Simulation summary

Within r2SCAN+rVV10 shifted to the HSE06 gap, ordered Cs0.5Rb0.5Se [P-62m, hexagonal] is found to have a n⊥c (λ = 589 nm) of 1.87 and a refractive index nc at 589 nm of 2.16.